We ran GGA-PBE on PbCd2F6 [#139] (under biaxial strain of +1.5% in the (001) plane) and found that its computed electronic band gap is 2.5 eV.

When 1T-stannic selenide [#164] (under biaxial strain of -0.5% in the (0001) plane) is calculated with LDA (remark: without LO-TO splitting), the highest optical phonon frequency at Γ is 248 cm^-1.